formula & symmetry & system & method & remark & surface energy [J/m²] \\
\hline
(100) NdP₂Ru₂ surface & I4/mmm & 4.0 Å film & PBEsol & not the ground state; doubtful: the run may have ended in a false, metastable or unconverged electronic or spin state & 2.43 \\